antipolar orthorhombic (Pbca) HfO2 with Sc on 6.25% of the cation sites and compensating vacancies on 1.56% of the O sites (clamped to the polar phase's (111) plane at +3% biaxial strain, in its own lowest orientation, one quasi-random Hf30Sc2O63 cell) was studied in r2SCAN (remark: not checked against measurements), where its energy relative to the polar o-phase (Pca2_1) film equals 13.8 meV per formula unit.

Within r2SCAN, molybdenum at a Σ5 (001) twist grain boundary in face-centered cubic rhodium (substituting for Rh, 1.38 solute atoms per nm²) is found to have a minimum Mo-Rh distance of 2.60 Å, a Mo solute Bader net charge of 1.09 e and a segregation-induced normal expansion of the grain boundary, relative to the undecorated boundary of 0.01 Å.

The reaction O-Sn(NMe2)3* + N2H4 → O-Sn(NMe2)2(NHNH2)* + HNMe2 (co-reactant's ligand exchange; following O-H* + Sn(NMe2)4 → O-Sn(NMe2)3* + HNMe2; the grafted Sn is bonded to one O of the surface) on α-cristobalite SiO₂(101) slab with 4.9 single Si–OH groups per square nanometer of surface (1.63 nm² cell) was studied in rev-vdW-DF2//r2SCAN+rVV10 (remark: r2SCAN+rVV10 missed its lab check on barriers; a barrierless path may exist), where its forward barrier from the adsorbed state equals 0.05 eV, its energy of the activated complex with the isolated reactants taken as zero equals -0.77 eV, its E(TS) − E(adsorbed products) equals 0.00 eV and its overall barrier Eb (biggest climb from any state to a downstream state, up to and including desorption) equals 0.74 eV.

polar orthorhombic (Pca21) Hf0.5Zr0.5O2 with Y on 6.25% of the cation sites and Cl on 3.12% of the anion sites (stress-free, one quasi-random Hf15Zr15Y2O62Cl2 cell) was studied in LDA (remark: not checked against measurements), where its computed bandgap energy (counting any defect levels) equals 3.89 eV.

Dissolved Zn in NbSi2 (P6222) (rich limits set by the pure elements or spontaneous vacancies, ignoring other compounds) was studied in optB86b-vdW on r2SCAN geometries (remark: the same calculation in r2SCAN missed its lab check), where its activation energy for Si-vacancy-mediated diffusion at equilibrium under Nb-rich conditions, referenced to the most stable site equals 2.39 eV and its Si-rich equilibrium activation enthalpy of diffusion via V_Si, with its most stable site as the zero of energy equals 3.19 eV.

Within r2SCAN, brittle cleavage along a (101̄0) sheet of Bi solutes occupying N lattice sites in hexagonal aluminum nitride (P6₃mc) (wurtzite structure, 1.62 Bi per nm² or 1 per 4 primitive cells of the plane, neutral cell, cut between atomic planes 1.79 Å apart, with Al and N outermost on both sides) is found to have a decohesion stress at 0.25 Å opening without atomic relaxation of 33.2 GPa, a decohesion stress at 0.45 Å opening without atomic relaxation of 38.4 GPa, a decohesion stress at 0.65 Å opening without atomic relaxation of 36.1 GPa, a decohesion stress at 0.9 Å opening without atomic relaxation of 29.2 GPa, a decohesion stress at 1.4 Å opening without atomic relaxation of 15.3 GPa and a decohesion stress at 2.2 Å opening without atomic relaxation of 4.56 GPa.

Within r2SCAN, the 12 non-hydroxyl O atoms (those within 4 Å of the defect) at interstitial H (charge -1; as a hydroxyl; nearest metals Ga at 2.4 Å, Ga at 2.5 Å, In at 2.6 Å, Ga at 2.7 Å and In at 2.9 Å) in amorphous indium gallium zinc oxide with an atomic ratio of In:Ga:Zn = 2:3:1 (remark: not checked against measurements; a learned potential made the glass; it may ionize in a larger cell; metals trap two of the electrons, and in HSE06 such forms are almost never as stable as charge +1; without the cell's charged background, about 0.2 eV higher per unit of positive charge) is found to have an initial-state ⟨EB(defect) − EB(no defect)⟩ for the O 1s level of the same atoms of -0.09 eV.

Within r2SCAN, Y/V co-substituted Pca2₁ ZrO₂ (Y on 6.25% of cation sites, V on 6.25% of cation sites) (stress-free, one quasi-random Zr28Y2V2O64 cell, single domain, axis 1 the long one and 3 along the polarization as counted from fluorite) (remark: not checked against measurements; the polar phase is strongly distorted; functionals disagree widely) is found to have an effective piezoelectric coefficient d33,f of a clamped film along c of -6.28 pm/V.

Within r2SCAN+rVV10, a shorted capacitor of wurtzite Al0.67Sc0.33N (0001) between Ni(111) electrodes (8 cation planes thick, ordered alloy with zigzag chains of the rarer cation, fcc Ni strained to fit the film, abrupt single-domain model, planes counted from the interface that the polarization points away from) (remark: not checked against measurements) is found to have an average atoms-in-molecules (AIM) charge per cation in cation layer 7 of 2.23 e and an average atoms-in-molecules (AIM) charge per cation in cation layer 8 of 2.15 e.

The etch step (*NH)(*O)SiF2 + HF(g) → (*NH)SiF3 + *OH (HF breaking the Si-O back bond, with a neighbouring group of the surface as the proton's relay; once the site has reacted with 1 HF) on amorphous Si₂N₂O with NH₂, OH and NH surface densities of 1.7, 3.4 and 3.4 nm⁻², respectively (at the Si that starts bonded to F at 1.58, F at 1.60, O at 1.62 and N at 1.68 Å, whose 1.62 Å bond breaks, 1.18 nm² cell) was studied in HSE06-D3(BJ)//r2SCAN+rVV10 (remark: one patch of a glass that a learned potential made; one site of one small amorphous model; the surface is metastable, as it has a lower form), where its computed E_gap (thin slab, incl. surface states, before reaction) equals 5.14 eV, its slab valence band maximum (VBM) including surface states, relative to vacuum, before reaction equals -6.16 eV and its lowest unoccupied level of the slab relative to the vacuum level before reaction equals -1.03 eV.

A surface Zn atom (bonded to 2 O and 2 F, and to F of the adsorbate; 2.7 Å below the adsorbate-free surface's top heavy atom) beside reacted XeF2 (split into FXe (on O) and F (on Zn)) on fluorinated wurtzite ZnO(101̄0) slab, 11.9 F per nm² (coverage 0.75 per nm²) was studied in HSE06 ΔSCF on r2SCAN+rVV10 geometries (remark: its lab check passed, but had no case like this; the surface is metastable, as it has a lower form; other products may be lower), where its ΔBE(Zn 2p3/2) vs. the substrate peak equals 0.72 eV.

Within HSE06, Ti replacing Cd in cubic Mg₃CdTe₄ (P4̄3m) (an ordered alloy, with the pure elements as reservoirs) (remark: a hybrid suits this metal reservoir poorly; not checked against measurements) is found to have an E_form (EF at midgap) of -0.10 eV, a defect charge state q (EF at midgap) of 0.00 e, a formation energy at the VBM for charge state +2 of -1.22 eV, a formation energy at the VBM for charge state +1 of -1.17 eV and a formation energy at the VBM for charge state 0 of -0.10 eV.

An O atom (neighbours Ga at 1.81 Å (which has 4 O), Ga at 1.91 Å (4 O), Ga at 2.01 Å (6 O); 3.63 Å from the defect) at an O vacancy (charge 0; the missing O was bonded to 3 Ga; nearest metals Ga at 1.4 Å, Ga at 1.8 Å, Ga at 2.2 Å, Ga at 3.4 Å and Ga at 3.4 Å) in In-Ga-O in the amorphous phase (In:Ga at. ratio 1:5) was studied in HSE06 on r2SCAN geometries (remark: such values missed their lab check; a learned potential made the glass), where its C_Q (e²qQ/h) of ¹⁷O equals 5.62 MHz and its ηQ equals 0.53.

Within HSE06 on r2SCAN geometries, an O atom (bonded to 1 In and 2 Ga at 1.87 to 2.09 Å) in In-Ga-O in the amorphous phase (In:Ga at. ratio 3:1) (defect-free, quenched sample 6) (remark: such values missed their lab check; a learned potential made the glass) is found to have a C_Q (e²qQ/h) of ¹⁷O of 5.80 MHz.

The C-F pair (C_O–F_O) in α-aluminum oxide (R3̄c) (in its lowest form at each charge) was studied in r2SCAN (remark: the supercell may bias an open shell's anisotropy; not checked against measurements), where its formation energy sensitivity to equibiaxial tensile strain in the (001) plane for the defect with charge 0, ∂E_form/∂ε equals -177 meV/%, its rate of change of the formation energy with uniaxial-stress tensile strain along [100], q = 0, lowest value over orientations equals -73 meV/% and its rate of change of the formation energy with uniaxial-stress tensile strain along [100], q = 0, highest value over orientations equals -49 meV/%.

Within r2SCAN+rVV10, a cluster of 4 indium atoms on an octahedrally coordinated (1T) SnS₂ monolayer (lowest flat-lying form) is found to have a d_min(In-In) in the cluster of 3.74 Å, a distance to the nearest surface S atom of 2.81 Å, a Q_Bader of the cluster of 2.47 e, a ms of the cluster (Hirshfeld, net) of 0.0 μ_B and an E_adh, frozen free-cluster reference (positive = bound) of 5.90 eV.

Within RPBE//rev-vdW-DF2, NO on PF₃-precovered Ir(111) (2.9 PF₃/nm²) (1.03 nm² cell) (remark: the same calculation in rev-vdW-DF2 missed its lab check on clean surfaces) is found to have an adsorption energy E_ads (negative = bound) of -1.49 eV and a coverage-induced change in adsorption energy from the clean surface (positive if weaker) of 0.06 eV.

Within HSE06, the Nb-O pair (Nb_Hf–Oᵢ) in monoclinic hafnia (charge -2, spin 1/2, about C1 symmetry, nucleus: O with 2 Hf at 2.02 to 2.10 Å and 1 Nb at 2.05 Å, 2.05 Å from the atom with the most spin) is found to have an isotropic ¹⁷O hyperfine constant A_iso of 2.90 MHz, a ¹⁷O dipolar hyperfine coupling T (A∥ = a_iso + 2T) of -4.53 MHz, a ¹⁷O quadrupole coupling constant of -1.87 MHz, a quadrupolar asymmetry parameter ηQ of 0.81, a Voronoi atomic spin population ρ of 0.038 electrons and a p-orbital spin population in the atom's PAW sphere of 0.010 electrons.

Ti_Pt at the (111) CTB in cubic platinum (Fm3̄m) was studied in PBEsol on r2SCAN geometries (remark: not checked against measurements; the reference site may not be converged), where its E_seg at the site nearest the fault plane, negative for binding equals -0.007 eV and its segregation energy at the lowest-energy site near the fault (negative = bound) equals -0.033 eV.

Within PBEsol ΔSCF on r2SCAN geometries, Ca on Zr's site next to Ti on Zr's site in monoclinic ZrO2 (P21/c) (charge -2, atom: O with 1 Ti at 1.79 Å, 1 Zr at 2.16 Å and 1 Ca at 2.31 Å, 1.8 Å from the defect) (remark: such values missed their lab check) is found to have an O 1s core-level shift relative to the same site in the perfect crystal of -0.41 eV and an O 1s BE shift referenced to the mean over O sites in the pristine host of -0.63 eV.

Within r2SCAN-D4//ωB97X-D3(BJ), gaseous CoH(cod) (name: (1,5-cyclooctadiene)hydridocobalt) (remark: the singlet is spin-contaminated, so the true gap may differ much; a ground state's spin is unsure) is found to have an electronic energy of the singlet state with respect to the triplet state of 0.33 eV.

Within r2SCAN ΔSCF on r2SCAN+rVV10 geometries, a surface Ti atom (bonded to 6 O, and to O of the adsorbate; 1.4 Å below the adsorbate-free surface's top heavy atom) beside adsorbed atomic O on TiO₂(101) (anatase, clean surface) (coverage 0.86 per nm²) (remark: its calibration, in a metal, may not carry over; less sure for a transition metal in a compound) is found to have a Ti 2p3/2 BE (vs. E_vac of the adsorbate-free surface, one-point calibration to experiment) of 463.59 eV.

Within ωB97X-D3(BJ), gaseous Cu(thd)2 (name: bis(2,2,6,6-tetramethyl-3,5-heptanedionato)copper) is found to have a Cu–O distance (center to ligand) of 1.916 Å, a smallest oxygen–copper–oxygen angle of 88 deg and a largest angle subtended at Cu by two O atoms of 180 deg.

The reaction H(g) + SiH2Cl* → SiH2* + HCl(g) (abstraction by a radical) at a surface C atom on diamond(001)-2x1, H-covered except at the site (a neighbouring C bears H, 1.01 nm² cell) was studied in ωB97M-V//r2SCAN+rVV10 (remark: not checked against measurements), where its adsorption energy of the reactant before it reacts (negative values mean binding) equals 0.04 eV, its reaction energy from separated reactants to separated products equals 0.42 eV, its product-complex energy relative to the separated reactants (products adsorbed, not yet desorbed) equals 0.25 eV and its desorption energy of the gas-phase product equals 0.17 eV.

SrHfO₃ perovskite with 2 Bi on Sr sites and 1 strontium vacancy per 8 f.u. (lowest arrangement found, stress-free, space group Pm, pseudocubic axes a ≤ b ≤ c) was studied in LDA (remark: not checked against measurements; the cell is polar, so this may be a frozen ferroelectric's response; includes local shifts around the defects), where its ionic polarization P_ion (nominal charges) equals 9.3 μC/cm2.

An In atom (bonded to 5 O and 1 H; to 6 O without the defect; 1.87 Å from the defect) at an O vacancy holding one H (charge +1; as H on metal; the missing O was bonded to 1 In, 1 Ga and 1 Zn; nearest metals Ga at 1.9 Å, In at 2.1 Å, Zn at 2.2 Å, Ga at 3.5 Å and Zn at 3.6 Å) in amorphous indium gallium zinc oxide with an atomic ratio of In:Ga:Zn = 1:4:1 was studied in r2SCAN (remark: not checked against measurements; a learned potential made the glass; without the cell's charged background, about 0.2 eV higher per unit of positive charge; with the core hole its sign may differ), where its In 1s binding energy shift in the initial-state approximation, relative to the In mean in the pristine film equals 0.45 eV and its initial-state In 1s core-level shift (CLS) from the same atom's binding energy in the pristine structure equals 0.61 eV.

Within r2SCAN, an O vacancy holding one H (charge 0; as H on metal; the missing O was bonded to 1 In, 1 Ga and 1 Zn; nearest metals Ga at 1.3 Å, Zn at 2.2 Å, In at 2.3 Å, In at 3.1 Å and Ga at 3.5 Å) in non-crystalline InGaZnO₄ formed by cooling at 270 kelvin per picosecond (remark: not checked against measurements; a learned potential made the glass; it may ionize in a larger cell; this form is never the stable one in HSE06) is found to have an rms EPR linewidth ΔB_rms (whole pattern, In, Ga and H hyperfine structure) of 70.1 mT, an rms width of the whole ESR spectrum from In, Ga and H hyperfine coupling with the dominant nucleus omitted of 32.7 mT and a spin participation ratio (as a fraction of a cell of about 170 atoms) of 0.045.

Within optB88-vdW//rev-vdW-DF2, the reaction Al(CH3)Cl* → AlCl* + CH3* on Al/Cu-terminated θ-CuAl2(101) (remark: the same calculation in rev-vdW-DF2 missed its lab check) is found to have a forward activation barrier from the adsorbed reactant of 0.72 eV.

Within G0W0@ωB97X-D3(BJ)//ωB97X-D3(BJ), gaseous InMe2Br (name: bromodimethylindium) (remark: not checked against measurements) is found to have an IE of occupied level 2, numbered from the top with degenerate levels merged of 10.1 eV, an IE of occupied level 3, numbered from the top with degenerate levels merged of 10.4 eV, an IE of occupied level 4, numbered from the top with degenerate levels merged of 10.6 eV, an IE of occupied level 5, numbered from the top with degenerate levels merged of 13.6 eV, an IE of occupied level 6, numbered from the top with degenerate levels merged of 14.3 eV and an IE of occupied level 7, numbered from the top with degenerate levels merged of 22.0 eV.

Within r2SCAN, an In atom (with a share of the trapped electrons; neighbours O at 2.12, 2.12 and 2.18 Å; nearest metal In at 2.85 Å; 3.11 Å from the defect) at interstitial H (charge -1; as a hydroxyl; nearest metals Zn at 2.4 Å, In at 2.5 Å, Zn at 2.6 Å, In at 2.8 Å and In at 3.1 Å) in amorphous In-Zn oxide (In:Zn = 2:1) (remark: a learned potential made the glass; metals trap two of the electrons, and in HSE06 such forms are almost never as stable as charge +1; includes a lasting rearrangement of the glass) is found to have a sphere-projected s population difference for the same atom (defective minus defect-free) of 0.07.

Within HSE06, Ni on La's site in hexagonal La2O3 (P-3m1) (net spin 2 μB at charge -1 and 1 μB at charge -2, in a metastable form at charge -2) (remark: it has rearranged away from the named sites) is found to have a mass-weighted atomic displacement between the relaxed -1 and -2 charge states of 7.80 amu^½ Å and a maximum ionic displacement between the -1 and -2 charge states of 0.87 Å.

a free-standing (001) film of 6 cation layers cut from monoclinic (P21/c) Hf0.5Zr0.5O2 (Hf and Zr in alternate planes, 2×1 cell, bare, doped with 2 Ga for Hf and 1 O vacancy per 53 Å² cell, dopants in the second cation layer at the face with the lower vacuum level before doping) was studied in r2SCAN+rVV10 (remark: this method missed its lab check; includes a lasting rearrangement of the host; the doped film is only metastable with the dopants in the middle), where its segregation energy of Ga from the film's middle, negative if favorable equals -0.202 eV per Ga.